Task: estimate the B3LYP-D4/C-PCM result for the second transition state in the aqueous cleavage of the Si-Si bond of SiHF2-SiH3 (a cluster model of silicon) by NH2O⁻ (3 further explicit waters, etchant at 1 mol/L, associative path; at this point: Si-O forms).
Answer: d(Si–Si) for the bond to the leaving group 2.379 Å, magnitude of the unstable-mode frequency 56 cm⁻¹, Si-O distance (forming bond) 2.268 Å and angle θ between the incipient bond and the bond to the leaving group (LG) 89 degrees

Task: estimate the B3LYP-D4/C-PCM result for the first transition state in the aqueous oxidation of the Si-Si bond of SiH3-SiH3 (a cluster model of silicon) by H2O2 with HCl (3 further explicit waters, etchant at 1 mol/L, its parts already together, multistep oxidation; at this point: Si-O forms) (remark: the vibrations don't confirm a saddle).
Answer: d(Si–Si) for the bond to the leaving group 2.345 Å, magnitude of the unstable-mode frequency 27 cm⁻¹, Si-O distance (forming bond) 2.237 Å and angle θ between the incipient bond and the bond to the leaving group (LG) 82 degrees

Task: estimate the B3LYP-D4/C-PCM result for the first transition state in the aqueous oxidation of the Si-Si bond of SiH(OH)-Si on an edge of a ten-atom cage cut from silicon and capped with H, as on a (100) face (a cluster model of silicon) by peracetic acid with HF (3 further explicit waters, etchant at 1 mol/L, its parts already together, multistep oxidation; at this point: Si-O forms and H transfer).
Answer: d(Si–Si) for the bond to the leaving group 2.364 Å, magnitude of the unstable-mode frequency 201 cm⁻¹, Si-O distance (forming bond) 2.091 Å and angle θ between the incipient bond and the bond to the leaving group (LG) 82 degrees

Q: What does B3LYP-D4/C-PCM give for the second transition state in the aqueous cleavage of the Si-Si bond of Si(SiH3)(OH)2-SiH3 (a cluster model of silicon) by HF2⁻ (4 further explicit waters, etchant at 1 mol/L, associative path; at this point: 2 H transfers)?
A: The d(Si–Si) for the bond to the leaving group is 2.358 Å and the magnitude of the unstable-mode frequency is 875 cm⁻¹.

Task: estimate the B3LYP-D4/C-PCM result for the second transition state in the aqueous cleavage of the Si-Si bond of SiHF-Si on an edge of a ten-atom cage cut from silicon and capped with H, as on a (100) face (a cluster model of silicon) by acid hydrolysis with H3O⁺ (3 further explicit waters, etchant at 1 mol/L, associative path; at this point: Si-Si breaks and 2 H transfers).
Answer: d(Si–Si) for the bond to the leaving group 3.481 Å and magnitude of the unstable-mode frequency 51 cm⁻¹